r2SCAN+rVV10 on r2SCAN geometries gives an extra W atom in amorphous SiOₓ with x = 1.5 (mean over cells' lowest sites) (remark: not checked against measurements; the glass is a bond-switching model; charge or spin leaves the guest in some cells; inside a band) a (+3/+2) defect level above the top of the valence band of -1.14 eV. HSE06+D3(BJ) gives an O vacancy plus H close to the interface between amorphous Al2O3 and a MoS2 monolayer (1.5 Å into the amorphous Al2O3 from interface 1) (remark: one site in one model; not checked against measurements) a detachment energy of hydrogen as a free atom, with the charge state staying at +1 of 3.94 eV. HSE06 gives a Sc dopant on a La site in A-La2O3 (charge -1, spin 1/2, about Cs symmetry, nucleus: La with 7 O at 2.32 to 2.75 Å, 3.98 Å from the atom with the most spin, mean of 2 alike) (remark: the cell is far too small for this state) a net unpaired spin inside the atomic Voronoi polyhedron of 0.005 electrons, a d-projected spin magnetization within the atom's PAW sphere of 0.003 electrons and a f-projected spin magnetization within the atom's PAW sphere of 0.002 electrons. rev-vdW-DF2 gives an ordered monolayer of the phosphonic acid C11H23O3P (R-PO(OH)2 → RPO3H* + H*, R = undec-10-enyl, H* on a surface anion) on bare (10-10) surface of GaN (4.06 molecules per nm², 2 per cell) (remark: protons moved, so the layer isn't quite the equation's product) a n(gauche) for the tail bonds of 0 per cell, a mean number of adsorbate–substrate bonds of 1.5 per molecule and a mean bond length between adsorbate O and surface Ga of 1.86 angstrom. r2SCAN on HSE06 geometries gives the complex formed by an O dopant on a C site and a Si antisite on the C site in 4H-SiC (4H polytype, charge +1, spin 1/2, on the hexagonal site of C and the quasi-cubic site of C, about Cs symmetry, nucleus: Si with 4 Si at 2.15 to 2.20 Å, part of the defect, 3.12 Å from the atom with the most spin) (remark: this charge is never the stable one; the isotropic part lacks core polarization) a ²⁹Si Fermi contact term of 2.79 MHz and an axial component b of the ²⁹Si hyperfine tensor (A∥ = a + 2b) of -0.58 MHz. r2SCAN on r2SCAN+rVV10 geometries predicts that a Cl atom (in Cl3Si; bonded to Si) of reacted SiCl4 (split into Cl3Si (on Hf and O) and Cl (with no bond to the surface)) on hydroxylated m-HfO2(-111) surface with terminal OH, bridging OH and H2O coverages of 2.3, 2.3 and 2.3 nm⁻² (coverage 0.76 per nm²) (remark: other products may be lower) has an initial-state Bader charge of Cl (no core hole) of -0.74 e, a Bader charge of Cl with the core hole (hole charge included) of 0.03 e and a gain in QTAIM electron population of the adsorbate due to the core hole (exaggerates the charge transfer) of 0.18. r²SCAN predicts that interstitial O near the interface of amorphous HfO2 on amorphous Al2O3 (0.9 Å into the amorphous HfO2 from interface 1, bonded to 1 Hf + 1 O at charge +2, bonded to 2 Al + 1 Hf at charge -2, Fermi level at the VBM of amorphous HfO2, against O2 molecules) (remark: one site in one model; includes a wider rearrangement of the stack; not checked against measurements) has a ΔEf, charge state +2 of -0.23 eV. r2SCAN-D4//ωB97X-D3(BJ) predicts that gaseous W(NH2) (name: amidotungsten) (remark: not checked against measurements; a ground state's spin is unsure; this method's vertical and adiabatic electronic energies are in an impossible order, so at least one is poor) has an adiabatic electron affinity EA_ad of 0.69 eV.